Relaxed structures from a DFT study of interstitial H near the interface of Al2SiO5 on GaN(0001)

They can include metastable forms and reference structures, such as a clean host or a free molecule. Learned potentials proposed many of the starting structures, and made any amorphous part.

A periodic cell (Al30Ga75H4N75O76Si15), relaxed in r2SCAN:
275
Lattice="11.4785 0 0 -0.4415 11.47 0 0.5053 -0.5656 23.5528" pbc="T T T"
N 3.609 0.939 0.031
N 11.216 4.732 0.005
N 4.972 6.306 0.009
N 7.24 8.585 0.024
N 0.504 1.66 0.077
N 2.733 3.973 0.122
N 8.109 5.548 0.075
N 10.305 7.844 0.101
N 1.007 10.138 0.055
N 9.396 10.864 0.072
Ga 8.473 0.728 0.458
Ga 5.418 1.502 0.468
Ga 7.621 3.722 0.528
Ga 3.645 7.561 0.55
Ga 5.873 9.841 0.545
Ga 4.545 4.526 0.601
Ga 9.895 6.005 0.639
Ga 6.714 6.816 0.628
Ga 2.83 10.576 0.6
Ga 2.271 2.201 0.705
Ga 10.722 2.99 0.672
Ga 1.456 5.307 0.67
Ga 0.601 8.339 0.693
Ga 8.933 9.075 0.714
Ga -0.322 11.381 0.726
N 8.482 0.697 2.464
N 5.412 1.455 2.472
N 7.621 3.745 2.518
N 5.859 9.885 2.525
N 2.31 2.201 2.632
N 10.709 2.984 2.616
N 4.53 4.509 2.577
N 1.444 5.302 2.616
N 9.839 6.042 2.594
N 6.737 6.812 2.592
N 3.627 7.578 2.555
N 0.571 8.342 2.624
N 8.95 9.105 2.638
N 2.768 10.63 2.565
N -0.337 11.385 2.647
Ga 6.727 0.194 3.159
Ga 3.666 0.937 3.2
Ga 8.924 2.47 3.175
Ga 5.855 3.234 3.163
Ga 2.771 4.004 3.213
Ga 11.158 4.771 3.235
Ga 8.055 5.527 3.192
Ga 4.959 6.301 3.183
Ga 10.276 7.826 3.241
Ga 7.161 8.598 3.207
Ga 4.094 9.354 3.184
Ga 1.015 10.127 3.249
Ga 9.351 10.905 3.217
Ga 0.546 1.706 3.26
Ga 1.899 7.073 3.255
N 6.723 0.191 5.134
N 8.931 2.472 5.142
N 5.841 3.24 5.138
N 3.64 0.945 5.166
N 0.548 1.709 5.206
N 2.75 3.999 5.175
N 11.151 4.767 5.183
N 8.048 5.535 5.158
N 4.951 6.304 5.153
N 1.874 7.07 5.204
N 10.263 7.838 5.193
N 7.153 8.603 5.167
N 4.076 9.364 5.156
N 0.992 10.134 5.201
N 9.361 10.901 5.17
Ga 11.568 -0.072 5.822
Ga 8.481 0.701 5.797
Ga 5.4 1.464 5.789
Ga 2.318 2.22 5.824
Ga 10.694 2.984 5.802
Ga 7.605 3.745 5.775
Ga 4.515 4.522 5.784
Ga 1.438 5.277 5.817
Ga 9.819 6.041 5.784
Ga 6.711 6.814 5.786
Ga 3.647 7.583 5.811
Ga 0.553 8.35 5.828
Ga 8.917 9.112 5.798
Ga 5.832 9.88 5.799
Ga 2.763 10.635 5.824
N 5.381 1.472 7.748
N 7.604 3.746 7.736
N 4.492 4.529 7.747
N 9.826 6.036 7.73
N 11.548 -0.066 7.782
N 8.484 0.702 7.753
N 2.304 2.22 7.799
N 10.7 2.984 7.759
N 1.432 5.28 7.774
N 6.698 6.818 7.752
N 3.634 7.583 7.765
N 0.549 8.363 7.785
N 8.908 9.109 7.758
N 5.815 9.883 7.763
N 2.743 10.637 7.792
Ga 8.048 5.548 8.324
Ga 10.243 7.827 8.346
Ga 6.713 0.202 8.369
Ga 3.632 0.945 8.428
Ga 0.53 1.708 8.421
Ga 8.94 2.482 8.386
Ga 5.82 3.267 8.358
Ga 2.747 4.01 8.43
Ga 11.146 4.763 8.384
Ga 4.932 6.299 8.419
Ga 1.877 7.068 8.395
Ga 7.138 8.605 8.398
Ga 4.058 9.35 8.444
Ga 0.966 10.164 8.424
Ga 9.341 10.885 8.42
N 6.71 0.226 10.307
N 5.809 3.295 10.301
N 11.158 4.75 10.345
N 8.066 5.568 10.259
N 1.857 7.075 10.345
N 10.25 7.808 10.283
N 3.63 0.941 10.412
N 0.523 1.698 10.393
N 8.957 2.499 10.354
N 2.728 4.012 10.421
N 4.907 6.292 10.391
N 7.113 8.605 10.363
N 4.036 9.332 10.408
N 0.925 10.196 10.402
N 9.294 10.876 10.392
Ga 7.596 3.801 10.842
Ga 0.52 8.367 10.821
Ga 5.411 1.494 10.922
Ga 9.83 6.035 10.881
Ga 6.698 6.796 10.902
Ga 8.444 0.732 10.975
Ga 2.282 2.212 10.995
Ga 10.715 2.987 11.036
Ga 1.413 5.317 10.993
Ga 8.902 9.047 11.011
Ga 5.803 9.915 10.979
Ga 11.461 -0.05 11.065
Ga 4.499 4.526 11.058
Ga 3.594 7.56 11.128
Ga 2.73 10.614 11.055
H 9.099 8.791 12.507
O 7.614 3.844 12.686
O 6.816 6.398 12.686
O 0.636 8.406 12.674
O 5.691 10.367 12.723
O 5.524 1.903 12.751
O 9.84 5.685 12.761
O 10.985 0.38 12.891
O 8.316 1.056 12.862
O 2.308 2.041 12.893
O 11.17 3.086 12.918
O 4.181 4.197 12.947
O 1.157 5.475 12.913
O 3.447 7.17 12.913
O 2.689 10.378 12.864
Al 7.153 2.3 13.427
Al 8.193 5.456 13.487
Al 3.986 2.275 13.617
Al 11.151 4.737 13.551
Al 0.655 1.638 13.71
Al 9.449 0.104 13.892
Al 2.205 6.532 13.895
O 7.964 10.066 14.044
Si 0.093 8.396 14.106
Si 6.277 10.053 14.169
Al 6.331 7.003 14.3
Si 2.553 11.017 14.298
O 1.455 0.028 14.549
Si 4.302 4.735 14.502
O 4.014 0.785 14.601
O 8.101 7.043 14.624
O 5.861 8.58 14.65
O 10.295 9.013 14.663
O 8.628 4.483 14.858
O 5.589 5.557 14.892
O 0.929 7.367 15.003
Al 8.604 8.668 15.016
O 7.051 2.302 15.108
O 2.995 5.523 15.146
O 4.061 3.241 15.158
O 5.938 11.071 15.338
O 0.509 2.13 15.417
O 11.148 5.035 15.365
O 9.841 0.508 15.506
O 3.087 10.163 15.615
Si 9.627 4.598 16.04
Al 4.948 0.004 16.156
Al 0.873 0.582 16.234
Si 6.643 2.408 16.623
O 8.467 9.155 16.6
O 9.866 3.138 16.708
Al 11.464 6.524 16.654
Al 3.458 2.496 16.848
O 0.603 10.377 16.808
O 5.169 1.658 16.874
O 1.919 3.535 16.905
O 2.582 0.882 17.015
Al 9.434 1.188 17.039
O 9.636 5.974 16.963
Al 0.237 3.017 17.111
Al 2.838 5.075 17.059
O 6.64 3.882 17.235
Al 2.443 10.515 17.272
O 1.528 6.22 17.435
O 7.709 1.52 17.547
O 11.078 8.004 17.477
O 3.938 6.543 17.612
O 11.295 1.237 17.742
O 4.029 3.903 17.851
O 6.741 6.779 17.867
O 4.117 10.714 17.861
Si 0.294 9.307 18.009
Si 8.196 9.555 18.105
O 1.955 9.01 18.198
O 9.389 -0.37 18.309
Al 8.478 6.613 18.33
O 6.659 9.856 18.309
Si 5.296 6.852 18.543
Al 2.538 7.355 18.485
O 11.329 4.018 18.582
Al 5.598 4.088 18.626
O 8.693 8.256 18.97
Al 5.164 9.915 19.048
Al 10.809 0.169 19.221
O 4.632 8.203 19.228
O 11.254 10.16 19.237
O 9.314 2.413 19.336
O 8.911 5.153 19.271
Al 7.631 1.802 19.412
Si 9.962 3.956 19.424
O 5.322 5.575 19.591
O 6.272 2.868 19.664
O 2.081 6.919 20.042
O 7.277 0.308 20.198
O 10.778 0.887 20.904
O 5.325 10.044 20.914
O 10.426 3.738 21.054
O 1.787 -0.379 21.309
O 6.317 7.534 21.288
O 8.032 9.778 21.325
O 7.848 2.324 21.36
O 1.526 2.558 21.354
O 4.698 2.674 21.432
O 2.383 4.731 21.363
O 9.405 7.183 21.373
O 2.91 9.034 21.356
Si 6.767 10.757 21.415
Al 9.574 2.169 21.499
Si 6.334 3.031 21.517
O 6.699 4.593 21.536
Al 5.624 5.921 21.535
O 0.385 6.035 21.537
Si 2.393 6.369 21.521
Al 4.595 8.474 21.531
O 0.219 8.642 21.478
O 4.027 6.721 21.556
Al 0.579 4.219 21.667
Al 7.941 8.077 21.653
Al 0.895 0.993 21.766
Al 3.137 3.217 21.823
Si 1.512 9.587 21.831
Si 10.895 7.291 21.9
H 4.051 0.368 22.564
H 8.563 5.02 22.606
H 9.918 10.218 22.605
N 7.188 -0.362 23.219
N 9.533 1.936 23.419
N 6.358 2.71 23.432
N 2.327 6.532 23.42
N 4.642 8.77 23.486

A periodic cell (Al60Ga150H9N150O152Si30, charge +1), relaxed in HSE06:
551
Lattice="11.037 11.47 0 -11.92 11.47 0 0.5053 -0.5656 23.5528" pbc="T T T"
N 0.991 10.128 0.047
N -8.336 12.393 0.042
N 3.144 12.391 0.033
N 0.464 1.661 0.076
N 2.686 3.959 0.093
N -3.412 5.543 0.085
N -1.204 7.838 0.069
N -4.248 8.601 0.064
N 7.233 8.593 0.059
N -10.49 10.136 0.055
N -2.1 10.867 0.085
N 9.374 10.863 0.093
N 0.028 13.129 0.068
N 2.258 15.43 0.097
N -3.846 17.017 0.085
N -1.64 19.312 0.076
Ga 3.631 7.524 0.539
Ga -3.459 12.196 0.5
Ga 8.005 12.168 0.532
Ga -6.537 12.961 0.504
Ga 4.94 12.96 0.49
Ga -4.348 15.197 0.549
Ga 3.19 19.005 0.546
Ga 1.402 5.291 0.621
Ga -1.614 6.001 0.617
Ga -4.791 6.821 0.634
Ga -5.634 9.833 0.575
Ga 5.842 9.819 0.569
Ga -8.667 10.556 0.607
Ga 2.813 10.551 0.595
Ga -1.235 14.47 0.65
Ga 7.12 15.204 0.577
Ga -7.419 15.979 0.585
Ga 4.07 15.979 0.578
Ga 0.982 16.767 0.642
Ga -2.047 17.471 0.624
Ga -5.23 18.282 0.635
Ga -0.786 3 0.678
Ga 0.578 8.325 0.654
Ga -2.545 9.079 0.73
Ga -11.817 11.375 0.732
Ga -0.334 11.375 0.721
Ga -9.677 13.659 0.702
Ga 1.8 13.66 0.695
Ga 0.141 19.799 0.67
Ga -2.988 20.541 0.736
N -3.885 3.738 2.533
N -7.866 7.562 2.542
N 3.612 7.556 2.532
N -5.635 9.881 2.538
N 5.843 9.876 2.531
N 8.023 12.149 2.502
N -3.451 12.159 2.483
N -6.526 12.914 2.485
N 4.954 12.913 2.474
N -4.325 15.207 2.518
N -0.79 2.977 2.613
N 1.419 5.292 2.576
N -1.657 6.035 2.574
N -4.759 6.808 2.589
N 0.558 8.329 2.588
N -2.535 9.098 2.645
N -8.726 10.618 2.567
N 2.755 10.614 2.555
N -11.83 11.377 2.648
N -0.347 11.376 2.638
N -9.631 13.66 2.624
N 1.849 13.66 2.618
N -1.233 14.448 2.596
N -7.415 15.965 2.555
N 4.07 15.964 2.551
N 0.985 16.765 2.591
N -2.097 17.507 2.579
N -5.202 18.275 2.589
N 0.117 19.803 2.601
N -2.977 20.565 2.65
Ga -2.573 2.463 3.185
Ga 2.745 3.997 3.196
Ga -0.339 4.768 3.223
Ga -3.437 5.526 3.19
Ga -6.537 6.286 3.173
Ga 4.941 6.284 3.174
Ga 1.879 7.058 3.23
Ga -1.208 7.814 3.232
Ga -4.326 8.593 3.209
Ga 7.151 8.588 3.211
Ga -7.402 9.34 3.184
Ga 4.074 9.335 3.177
Ga -10.478 10.114 3.247
Ga 1.001 10.112 3.234
Ga -2.131 10.898 3.226
Ga 9.348 10.891 3.239
Ga -5.206 11.657 3.174
Ga 6.264 11.652 3.177
Ga -8.276 12.394 3.204
Ga 3.2 12.392 3.194
Ga -3.012 13.937 3.177
Ga -6.089 14.697 3.165
Ga 5.385 14.694 3.169
Ga 2.309 15.466 3.195
Ga -0.778 16.235 3.218
Ga -3.877 16.991 3.186
Ga 1.441 18.532 3.24
Ga -1.648 19.283 3.241
Ga 0.528 1.697 3.263
Ga 0.084 13.169 3.251
N -2.557 2.463 5.14
N -3.433 5.526 5.146
N -6.536 6.291 5.133
N 4.945 6.289 5.134
N 4.069 9.349 5.141
N -7.409 9.354 5.148
N -5.201 11.654 5.136
N 6.273 11.652 5.137
N -2.998 13.934 5.134
N -6.087 14.701 5.125
N 5.388 14.699 5.127
N -3.873 16.995 5.144
N 0.537 1.695 5.207
N 2.741 3.99 5.156
N -0.337 4.76 5.167
N 1.868 7.061 5.176
N -1.212 7.829 5.178
N -4.325 8.596 5.161
N 7.154 8.594 5.162
N -10.493 10.123 5.195
N 0.987 10.12 5.182
N -2.116 10.892 5.172
N 9.362 10.89 5.183
N -8.289 12.403 5.163
N 3.188 12.4 5.153
N 0.094 13.166 5.196
N 2.3 15.46 5.154
N -0.778 16.23 5.163
N 1.425 18.535 5.186
N -1.654 19.3 5.186
Ga 0.093 -0.089 5.838
Ga 2.31 2.211 5.813
Ga -0.794 2.978 5.791
Ga -3.885 3.738 5.766
Ga 4.51 4.51 5.771
Ga 1.431 5.273 5.794
Ga -1.663 6.039 5.777
Ga -4.775 6.802 5.765
Ga 6.707 6.799 5.767
Ga -7.837 7.571 5.798
Ga 3.642 7.567 5.793
Ga 0.555 8.342 5.822
Ga -2.556 9.101 5.791
Ga 8.921 9.098 5.8
Ga -5.652 9.869 5.791
Ga 5.825 9.865 5.789
Ga -8.724 10.621 5.824
Ga 2.753 10.618 5.815
Ga -0.348 11.38 5.826
Ga -3.439 12.161 5.795
Ga 8.035 12.16 5.797
Ga -6.527 12.927 5.78
Ga 4.945 12.925 5.779
Ga 1.868 13.679 5.806
Ga -1.235 14.448 5.786
Ga -4.324 15.207 5.767
Ga 4.065 15.982 5.769
Ga 0.989 16.742 5.793
Ga -2.104 17.507 5.78
Ga 0.112 19.813 5.832
N -0.785 2.979 7.744
N -3.883 3.737 7.72
N 4.503 4.513 7.727
N 1.433 5.278 7.742
N -1.651 6.041 7.719
N -4.78 6.802 7.715
N 6.704 6.801 7.719
N -7.837 7.572 7.745
N 3.644 7.565 7.74
N -2.551 9.097 7.745
N -5.659 9.874 7.748
N 5.822 9.872 7.743
N -3.426 12.161 7.746
N 8.047 12.163 7.748
N -6.538 12.936 7.73
N 4.934 12.935 7.726
N -1.227 14.451 7.737
N -4.321 15.207 7.722
N 4.057 15.987 7.722
N 0.991 16.75 7.741
N -2.092 17.514 7.724
N 0.083 -0.089 7.806
N 2.301 2.208 7.786
N 0.567 8.36 7.775
N 8.925 9.099 7.755
N -8.734 10.623 7.791
N 2.745 10.616 7.781
N -0.355 11.377 7.792
N 1.86 13.677 7.776
N 0.121 19.835 7.787
Ga -3.433 5.54 8.299
Ga -5.206 11.669 8.348
Ga 6.266 11.669 8.342
Ga -3.871 17.007 8.307
Ga 0.521 1.702 8.396
Ga -2.549 2.48 8.368
Ga 2.751 4.01 8.387
Ga -0.329 4.764 8.351
Ga -6.539 6.286 8.395
Ga 4.945 6.285 8.395
Ga 1.888 7.062 8.382
Ga -1.206 7.829 8.354
Ga -4.327 8.584 8.353
Ga 7.149 8.584 8.36
Ga -7.415 9.335 8.432
Ga 4.067 9.33 8.423
Ga -2.131 10.87 8.418
Ga 9.341 10.874 8.422
Ga -8.278 12.4 8.408
Ga 3.191 12.394 8.403
Ga 0.078 13.17 8.386
Ga -2.986 13.948 8.373
Ga -6.097 14.72 8.363
Ga 5.373 14.723 8.354
Ga 2.307 15.478 8.384
Ga -0.771 16.233 8.353
Ga 1.445 18.532 8.385
Ga -1.651 19.3 8.367
Ga -10.49 10.144 8.472
Ga 0.987 10.139 8.465
N -3.411 5.556 10.226
N -3.847 17.021 10.236
N -2.535 2.502 10.334
N -0.313 4.759 10.305
N 1.897 7.057 10.315
N -1.169 7.816 10.291
N -4.338 8.573 10.292
N 7.136 8.576 10.301
N -5.209 11.699 10.276
N 6.258 11.705 10.268
N -2.972 13.966 10.336
N -6.102 14.737 10.315
N 5.365 14.742 10.302
N -0.755 16.232 10.306
N 1.45 18.533 10.318
N -1.62 19.295 10.31
N 0.503 1.701 10.376
N 2.739 4.011 10.36
N -6.546 6.266 10.355
N 4.945 6.262 10.356
N -7.42 9.314 10.393
N 4.069 9.3 10.378
N -2.168 10.86 10.399
N 9.297 10.874 10.408
N -8.278 12.403 10.379
N 3.187 12.387 10.375
N 0.057 13.168 10.351
N 2.294 15.48 10.352
N -10.504 10.186 10.494
N 0.976 10.172 10.483
Ga -3.891 3.806 10.837
Ga -1.653 6.047 10.835
Ga -2.09 17.516 10.849
Ga 2.294 2.215 10.88
Ga 1.43 5.308 10.948
Ga -4.766 6.786 10.88
Ga 6.722 6.783 10.888
Ga 0.583 8.324 10.937
Ga -5.634 9.884 10.891
Ga 5.838 9.891 10.898
Ga 7.981 12.202 10.948
Ga -6.511 12.942 10.944
Ga 4.946 12.947 10.925
Ga 1.838 13.681 10.876
Ga -4.319 15.27 10.857
Ga 0.989 16.778 10.947
Ga 0.138 19.802 10.939
Ga -0.785 3.018 10.968
Ga 4.501 4.512 11.028
Ga -2.569 9.02 10.989
Ga 8.899 9.029 11.001
Ga -0.433 11.412 11.038
Ga 11.031 11.411 11.034
Ga -3.475 12.188 10.954
Ga -1.22 14.483 10.973
Ga 4.05 15.983 11.035
Ga -7.845 7.528 11.104
Ga 3.639 7.522 11.102
Ga -8.666 10.618 11.117
Ga 2.811 10.593 11.106
H -2.452 8.644 12.471
H -2.927 20.181 12.498
O -5.487 10.293 12.615
O 6.028 10.359 12.61
O -3.931 3.853 12.685
O -1.693 5.675 12.68
O -4.636 6.426 12.668
O 0.973 8.17 12.748
O 1.775 13.581 12.736
O -4.337 15.309 12.71
O -2.121 17.156 12.698
O -5.043 17.907 12.681
O 0.539 19.696 12.745
O 2.248 2.098 12.764
O -3.568 12.546 12.827
O 7.874 12.602 12.831
O -6.448 13.286 12.819
O 4.984 13.307 12.786
O 0.747 16.949 12.848
O -0.434 0.406 12.92
O -0.365 3.165 12.896
O 4.175 4.164 12.903
O 1.179 5.452 12.853
O 3.573 7.054 12.877
O 3.296 10.425 12.876
O -8.186 10.655 12.899
O -0.831 11.854 12.894
O -0.818 14.644 12.882
O 3.702 15.648 12.909
O 3.125 18.579 12.888
Al -4.781 13.736 13.418
Al 6.622 13.774 13.399
Al 0.634 1.784 13.474
Al -0.351 4.851 13.475
Al -3.292 5.438 13.485
Al 0.167 13.261 13.512
Al -0.769 16.321 13.478
Al -3.713 16.919 13.505
Al -8.028 13.733 13.6
Al 3.396 13.723 13.597
Al 2.159 6.645 13.772
Al 1.715 18.144 13.781
Al -2.407 11.642 13.872
Al 9.01 11.704 13.857
O -3.321 10.075 13.989
O 8.14 10.165 14.04
Si -5.005 10.058 14.09
Si 6.444 10.109 14.104
Si 0.564 8.802 14.177
Si 0.126 20.318 14.176
Al -5.125 7.037 14.279
Al 6.39 7.083 14.28
Si 4.317 4.79 14.422
O 1.328 10.194 14.438
Si 2.86 10.797 14.363
Si -8.616 10.88 14.415
Si 3.822 16.242 14.44
O -1.412 20.424 14.443
O -0.971 8.833 14.47
O -10.115 10.217 14.467
O -3.347 7.015 14.61
O 5.957 8.68 14.631
O 2.988 12.364 14.615
O -3.766 18.572 14.626
O -5.506 8.641 14.655
O -2.702 4.465 14.84
O 5.579 5.645 14.824
Al -2.635 8.612 14.833
O -8.542 12.468 14.751
O 5.114 17.064 14.828
Al 8.862 8.692 14.861
O -3.175 16.013 14.907
O 2.962 5.477 15.078
O 1.186 7.529 15.073
O -5.4 11.178 15.15
O -4.697 13.857 15.092
O 6.634 13.888 15.072
O -7.723 14.741 15.116
O 3.614 14.734 15.127
O 2.51 17.009 15.098
O 0.712 19.025 15.058
O 0.596 1.579 15.186
O 6.036 11.213 15.174
O 0.342 13.201 15.187
O -0.714 16.746 15.248
O -0.293 5.268 15.254
H -0.75 1.268 15.364
O -2.156 12.174 15.462
O 9.3 12.417 15.496
O -7.888 10.344 15.836
O 3.552 10.297 15.826
Si -1.725 4.781 16.007
Si -2.128 16.26 16.031
Al 0.131 6.749 16.418
O -2.833 9.219 16.403
O 8.673 9.389 16.401
Al -0.331 18.261 16.424
Al 0.614 12.267 16.549
Al 5.146 11.134 16.645
Si -5.147 13.902 16.58
Si 6.166 13.911 16.559
Al 1.213 0.984 16.674
Al -6.229 11.057 16.652
Al -8.096 13.803 16.67
O -1.372 3.389 16.834
O -6.494 12.951 16.816
O 4.796 13.01 16.815
Al 3.117 13.911 16.754
O -1.784 14.873 16.839
O 1.693 3.468 16.88
Al 2.767 4.973 16.919
O 0.774 10.557 16.876
O -10.624 10.708 16.918
O -1.801 6.105 16.956
Al -2.39 12.745 17.017
O 1.353 14.992 16.955
Al 2.346 16.552 16.968
O -2.177 17.623 16.96
Al 8.999 12.989 17.212
O -5.315 15.34 17.227
O 6.147 15.353 17.223
O 2.226 12.447 17.293
O -0.718 19.718 17.309
O 1.48 6.134 17.403
O -0.292 8.123 17.401
Al 2.655 10.633 17.376
Al -8.761 10.671 17.41
O -9.097 12.513 17.368
O 1.022 17.683 17.419
O 7.229 13.025 17.496
O -4.07 13.084 17.555
Al 0.217 3.302 17.722
O 3.992 3.827 17.706
O 3.908 6.568 17.679
O -4.774 6.764 17.744
Al -0.195 14.71 17.673
O 3.446 18.099 17.7
O 6.738 6.769 17.763
Si -3.299 9.669 17.822
Si 8.167 9.748 17.835
O -4.904 10.119 17.76
O 6.552 10.143 17.79
O 3.559 15.383 17.75
O -0.124 1.447 17.903
O -0.616 12.845 17.864
Si -0.01 20.964 17.936
Si 0.419 9.396 17.971
Al -3.057 6.705 18.232
O 2.049 9.024 18.17
O -9.428 9.088 18.18
O -7.204 10.802 18.208
O 4.212 10.799 18.201
O -2.512 11.153 18.225
Al -3.459 18.21 18.236
O 8.927 11.268 18.258
Al 2.435 7.285 18.437
Si -6.161 6.901 18.532
Si 5.328 6.866 18.517
Al 1.972 18.82 18.457
Al -6.38 15.516 18.59
Al 5.11 15.563 18.6
O -3.015 8.414 18.808
O 8.495 8.465 18.771
O -0.577 15.547 19.145
O -2.291 2.508 19.178
O -0.172 4.136 19.174
Al 5.428 10.023 19.203
Al -5.993 10.055 19.228
O -0.2 10.175 19.205
O -0.672 21.694 19.179
O -2.676 5.267 19.263
O -6.493 8.312 19.271
O 4.959 8.274 19.253
Al -1.139 11.596 19.261
Al 10.329 11.652 19.268
O -3.045 16.783 19.264
Al -4.365 13.196 19.414
Al 7.088 13.195 19.387
O 5.369 5.55 19.54
O -2.747 14.018 19.498
Si -1.742 4.04 19.619
O -5.728 14.261 19.639
O 5.761 14.301 19.645
O 4.923 17.061 19.56
Si -2.122 15.558 19.661
O 2.06 6.934 20.042
O -4.795 11.534 19.972
O 6.648 11.571 20.018
O 1.626 18.445 20.056
O -0.807 0.912 20.925
O -1.218 12.365 20.898
O -6.122 10.026 21.087
O 5.349 9.988 21.06
O -1.39 3.723 21.235
O 1.411 2.561 21.309
O 2.306 4.719 21.315
O -2.108 7.299 21.314
O 6.353 7.472 21.348
O 8.029 9.816 21.342
O -10.198 11.093 21.312
O 1.302 11.081 21.315
O 7.297 13.537 21.284
O 0.993 14.034 21.329
O -1.763 15.293 21.292
O 1.887 16.199 21.322
O -2.525 18.76 21.312
O -5.143 7.505 21.368
O 2.916 9.01 21.374
O -8.555 9.059 21.379
O -3.439 9.839 21.36
O -4.26 13.436 21.354
O -7.316 14.104 21.419
O 4.184 14.115 21.418
Al -5.832 5.887 21.522
Al 5.667 5.854 21.512
O 0.24 6.001 21.463
Si 2.421 6.347 21.492
O 4.052 6.66 21.498
Al 4.601 8.416 21.543
O 0.229 8.627 21.465
Si -4.716 10.794 21.492
Si 6.748 10.762 21.48
Al -2.474 13.62 21.523
Si -5.682 14.397 21.523
Si 5.816 14.434 21.502
O -5.219 15.936 21.498
O 6.251 15.978 21.507
O -0.126 17.505 21.494
Si 1.955 17.83 21.505
O 3.592 18.163 21.517
O -0.215 20.12 21.467
Al 0.441 4.22 21.559
Al -6.879 8.447 21.556
Al 0.038 15.7 21.604
Al -2.023 2.099 21.661
Al -3.562 8.128 21.723
Al 7.928 8.107 21.719
Al 0.834 0.992 21.779
Al 3.041 3.206 21.802
Si -9.966 9.592 21.834
Si 1.513 9.573 21.827
Al 0.402 12.456 21.766
Al 2.619 14.683 21.804
Si -0.621 7.301 21.864
Si -1.042 18.784 21.875
H -2.96 4.986 22.62
H -1.592 10.222 22.622
H 9.88 10.219 22.63
H -7.882 11.826 22.577
H 3.592 11.827 22.567
H -3.378 16.466 22.62
N 6.735 11.118 23.246
N -4.74 11.125 23.262
N 2.306 6.515 23.362
N -2.451 13.402 23.425
N -5.609 14.156 23.422
N 5.889 14.152 23.402
N 1.869 17.994 23.385
N -2.019 1.913 23.503
N 0.191 4.156 23.505
N -6.012 5.715 23.541
N 5.47 5.707 23.533
N -6.855 8.743 23.513
N 4.625 8.73 23.498
N -0.224 15.639 23.533
